First-principles data

At the transition-state theory on optB88-vdW//r²SCAN+rVV10 level, MoCl5 adsorbed on a full inhibitor layer of acetic acid (bound by AcOH + OH* → C2H3O2* + H2O; 3.8 per nm²) on model Ru native oxide: disordered RuO2 overlayer on Ru(0001), 3.8 OH per nm² (lateral cell area 1.57 nm², under 10 Pa of gas) (remark: not checked against measurements; its electronic state is in doubt; one patch of a glass that a learned potential made; with estimated vibrations) shows a lg θeq for molecular adsorption at 400 °C, with no reactions considered of -5.1.
At the rev-vdW-DF2 on r²SCAN+rVV10 geometries level, the reaction B-C + H2 → B-H + H-C of one molecule with one B-C bond in amorphous SiBCN with 8 at.% H (Si28B24N54C8H10 model) (at one 1.42 Å bond picked for a low product, with the attacked B bonded to 1 N and 1 C, and the leaving C to 1 B and 2 Si at angles of 117° and 125° to the bond) (remark: barely checked against measurements; the glass is a bond-switching model; other bonds change too; this glass's gap and easiest reactions may be those of defects; probably about 0.2 eV too low, to judge by coupled cluster on molecules; the attacked bond doesn't fully break) shows a transition-state energy relative to the gas-phase molecule and pristine glass of 1.18 eV and an activation barrier ΔE‡ referenced to the molecule's most stable precursor state at the bond of 1.38 eV.
At the rev-vdW-DF2//r²SCAN+rVV10 level, the reaction H2S(g) → S(surface) + H2(g) on Cu(111) surface carrying 6.1 adsorbed sulfur atoms per nm², with no termination before adsorption (simulation cell with a 0.66 nm² cross-section parallel to the surface) (remark: r2SCAN+rVV10 missed its lab check) shows a mean energy change of the reaction on going from zero to this coverage of -1.15 eV.
According to unimolecular rate theory on PBE0-D3(BJ), gaseous AlH2Br (10 Pa in 100 Pa N2) (remark: the same calculation in ωB97M-V missed its lab check on main-group rates) has a log₁₀ of the overall single-step unimolecular decomposition rate (s⁻¹) at 100 °C of -26.6, a log₁₀ of the overall single-step unimolecular decomposition rate (s⁻¹) at 200 °C of -18.6, a log₁₀ of the overall single-step unimolecular decomposition rate (s⁻¹) at 300 °C of -13.4 and a log₁₀ of the overall single-step unimolecular decomposition rate (s⁻¹) at 400 °C of -9.8.
At the transition-state theory on r²SCAN-D4//PBE0-D3(BJ) level, the gas-phase reaction Ge(OEt)4 + H2O → Ge(OH)(OEt)3 + EtOH (remark: not checked against measurements; the barrier from the reactants' complex may be much higher) shows a decadic logarithm of the rate per molecule (s⁻¹) at T = 200 °C with 100 Pa of the co-reactant of -2.7, a decadic logarithm of the rate per molecule (s⁻¹) at T = 300 °C with 100 Pa of the co-reactant of -1.9 and a decadic logarithm of the rate per molecule (s⁻¹) at T = 400 °C with 100 Pa of the co-reactant of -1.3.
According to HSE06 at r²SCAN's lattice, interstitial F adjacent to interstitial H in zinc blende SiGe in F-43m (an ordered alloy, charge 0, C3v symmetry, local vibrational mode: the 3rd highest of 5, a bend or wag of H across its bonds to Ge and Si, 2-fold degenerate) has a harmonic mode frequency ω (64-site supercell, Brillouin zone sampled at one point) of 465 cm⁻¹.
According to r²SCAN, InAs (F-43m) with Ge replacing 3.12% of the In atoms (5.6×10²⁰ cm⁻³) (neutral dopants in a periodic supercell, undoped r2SCAN+rVV10 lattice parameters) (remark: the same calculation in HSE06 missed its lab check) has a spin-orbit correction to the optical effective mass m*_opt in a rigid-band model of the pristine host at equal electron density of 0.0 %.
At the LDA level, ZrO2:Sr (Pca2₁, 3.12% cation-site substitution, 1.56% of O sites vacant for charge balance) (Zr31SrO63 SQS supercell, one configuration, matched to the polar phase's (111) plane at +1% biaxial strain, own lowest-energy orientation) (remark: not checked against measurements) shows a pseudocubic short-axis length of 5.042 Å, an intermediate pseudocubic lattice constant of 5.069 Å and a long-axis lattice parameter of the pseudocubic cell of 5.243 Å.
At the HSE06 level, a P-on-O substitution in cubic Dy2O3 (remark: an unsure finite-size correction; the host's gap may be too narrow; not checked against measurements; 4f levels left out) shows a trap level Et − Ev (5+/+) of 2.41 eV and a trap depth Ec − Et (5+/+) of 3.07 eV.
According to r²SCAN, interstitial fluorine in amorphous indium gallium zinc oxide (In:Ga:Zn = 1:2:1) (at a site where it rests at charge -1 as a fluoride ion, with F bonded to Ga at 2.18 Å, In at 2.19 Å, Zn at 2.49 Å, Fermi level at the conduction band minimum, against ½F2) (remark: a learned potential made the glass; not checked against measurements; one site in one model) has an energy of formation for charge state -1 of -3.05 eV.
At the B2GP-PLYP-D3(BJ)//ωB97X-D3(BJ) level, the gas-phase dissociative electron attachment e⁻ + MeN=CH2 → CH2NCH2 + H⁻ (parent molecule: N-methylmethanimine) (remark: not checked against measurements) shows a 0 K thermochemical threshold energy of 3.19 eV.
According to ωB97M-V//ωB97X-D3(BJ), the gas-phase ion-pair formation e⁻ + IrCp(cod) → Ir(cod)⁺ + Cp⁻ + e⁻ (cod: 1,5-cyclooctadiene) (remark: not checked against measurements) has a 0 K thermochemical threshold energy of 9.12 eV.
According to RPBE//rev-vdW-DF2, the reaction Ir(acac)3* → Ir(acac)2* + acac* on Al/Ir-terminated IrAl(110) (acac: acetylacetonate) (remark: DFT didn't follow the whole path; the reactant is unbound in this method, so this means little) has an energy barrier for the surface reaction from the adsorbed initial state of 1.09 eV.
According to transition-state theory on r²SCAN-D4//PBE0-D3(BJ), the gas-phase reaction SnCl3(OMe) → SnHCl3 + HCHO (remark: not checked against measurements) has a log10 of the first-order rate coefficient at the high-pressure limit, in s⁻¹, at 200 °C of -10.9, a log10 of the first-order rate coefficient at the high-pressure limit, in s⁻¹, at 300 °C of -6.6 and a log10 of the first-order rate coefficient at the high-pressure limit, in s⁻¹, at 400 °C of -3.7.
At the PBEsol level, AlN (wurtzite), In content 8.33% of cation sites (σ = 0, single SQS configuration, Al44In4N48) shows a longitudinal bulk acoustic wave velocity along the c axis, open circuit of 9.99 km s⁻¹.
At the collision-limit rate theory on PW6B95-D3(BJ)//ωB97X-D3(BJ) level, the gas-phase abstraction TiCl3 + H → TiCl2 + HCl (remark: not checked against measurements; no saddle was found, and the real rate may be far lower; one step's saddle wasn't found in DFT) shows a common logarithm of an upper bound on the second-order rate coefficient in cm³ molecule⁻¹ s⁻¹ at 100 °C in the infinite-pressure limit of -8.7, a common logarithm of an upper bound on the second-order rate coefficient in cm³ molecule⁻¹ s⁻¹ at 200 °C in the infinite-pressure limit of -8.7, a common logarithm of an upper bound on the second-order rate coefficient in cm³ molecule⁻¹ s⁻¹ at 300 °C in the infinite-pressure limit of -8.6 and a common logarithm of an upper bound on the second-order rate coefficient in cm³ molecule⁻¹ s⁻¹ at 400 °C in the infinite-pressure limit of -8.6.
According to r²SCAN + Boltzmann transport with a constant relaxation time, Mg in I4/mmm (geometry optimized at the r²SCAN level) (remark: this method missed its lab check on Hall coefficients for a constant mean free path; in the main functional it relaxed into a higher symmetry; the lattice has imaginary phonons at 295 K in one or more functionals) has a low-field Hall coefficient R0 for H ∥ a at T = 295 K of -0.510 ×10⁻¹⁰ m³/C, an ordinary part of the weak-field Hall coefficient at 295 K for H//c (RH < 0 if electron-like) of -0.511 ×10⁻¹⁰ m³/C and an ordinary Hall effect (OHE) coefficient averaged over orientations at 295 K (weak field, negative for electrons) of -0.511 ×10⁻¹⁰ m³/C.
According to harmonic transition-state theory on rev-vdW-DF2, the elementary step CH2C(O)CHC(CH2)O* + O* → CH2C(O)CHC(CH)O* + OH* on Co(0001) (remark: this method missed its lab check on barriers) has a common logarithm of the rate constant of the forward reaction in s⁻¹ per site, at 200 °C and unit coverages of -2.0, a common logarithm of the rate constant of the forward reaction in s⁻¹ per site, at 300 °C and unit coverages of 0.7, a common logarithm of the rate constant of the forward reaction in s⁻¹ per site, at 400 °C and unit coverages of 2.6 and a log10(k_rev/s⁻¹) at 300 °C, per site at unit coverages of 4.9.
At the LC-ωPBE-D3(BJ)/SMD//B3LYP-D4 level, the aqueous cleavage of the Ta-O bond of TaO(OH)2-OTaO(OH)2 (a cluster model of Ta2O5) by acid hydrolysis with H3O⁺ (1 further explicit water, etchant at 1 mol/L, hydrolysis) (remark: this method missed its lab check; the change with temperature is unreliable; rough, as its top isn't a saddle; the metal has fewer neighbors than in many solids, so may react far more easily than its film; the metal may hold too few waters; with so few waters the separated reactants lie too high, so the etchant seems too reactive; ωB97M-V's barriers on metals are below measured ones; forms with a further bridge, which can be much lower, were left out) shows a base-10 logarithm of the per-bond Eyring rate in s⁻¹ at 80 °C and an etchant concentration of 1 mol L⁻¹ of 3.8 and a base-10 logarithm of the per-bond Eyring rate in s⁻¹ at 160 °C and an etchant concentration of 1 mol L⁻¹ of 5.3.
At the r²SCAN+rVV10 level, HBr adsorbed on bare CoSi2(111), ending in a Si-Co-Si trilayer (coverage 0.91 per nm², intact) (remark: at best metastable, as a reacted form is lower in r2SCAN+rVV10) shows a net atoms-in-molecules (Bader) charge on the adsorbate of -0.07 e and a ΔΦ of 0.33 eV.
At the r²SCAN+rVV10 level, a C atom (in C7H11HfN; bonded to 3 H and N; one of 2 alike) of the adsorbed product of the step O-H* + O-Hf(C5H5)(NMe2)2* → (O)2Hf(C5H5)(NMe2)* + HNMe2 (earlier: HfCp(NMe2)3 binds at O-H and loses NMe2 as HNMe2) on hydroxylated monoclinic ZrO2(-111), with 4.5 bridging OH per nm² (coverage 0.75 per nm²) (remark: the product may have lower forms) shows a minimum C–H bond length of 1.09 Å, a maximum C–H bond length of 1.10 Å, a bonded C–N distance of 1.47 Å and a height relative to the topmost heavy atom of the surface before adsorption of 2.2 Å.
At the HSE06-D3(BJ)//r²SCAN+rVV10 level, the etch step HCl(g) → Cl (on 1 Ni) + H (on 1 O) (HCl splitting its H-Cl bond, starting over Ni and O) on clean NiO(100) slab (simulation cell with a 1.38 nm² cross-section parallel to the surface) (remark: not checked against measurements; no Hubbard U) shows a reaction energy relative to the separated reactants of -1.31 eV.
According to transition-state theory on rev-vdW-DF2//r²SCAN+rVV10, the reaction N-H* + HfCl4 → N-HfCl3* + HCl at a full inhibitor layer of CF3COOH (bound by CF3COOH + NH2* → C2O2F3* + NH3; 3.4 per nm²) on amorphous Si3N4 with 4.3×10¹⁴ cm⁻² NH2 and 4.3×10¹⁴ cm⁻² NH (lateral cell area 1.16 nm², under 10 Pa of gas) (remark: not checked against measurements; from a constrained structure, not a true saddle; its edge-sharing tetrahedra may be unusually reactive; one patch of a glass that a learned potential made; the slab has a lower form; with estimated vibrations) has an activation energy of the reaction from the adsorbed state, from the local Arrhenius slope at 250 °C of 1.31 eV, a base-10 logarithm of the unimolecular rate constant from the adsorbed state in s⁻¹ at 250 °C of 0.5, a lg(k_rev/s⁻¹), T = 250 °C of 11.4 and a log10 of the probability of reaction per gas-surface collision at 250 °C of -11.8.
At the r²SCAN level, Lu on Hf's site next to Si on Hf's site in monoclinic HfO2 in P21/c (charge -1, C1 symmetry, local vibrational mode: the highest of 2, mainly a stretch of O-Si) (remark: its lab check passed, but had no case like this) shows a ν_harm of 966 cm⁻¹, a harmonic frequency with the defect's ²⁸Si replaced by ³⁰Si of 960 cm⁻¹ and a harmonic wavenumber after ¹⁶O → ¹⁸O isotopic substitution of one oxygen atom 1.63 Å from the defect's silicon of 926 cm⁻¹.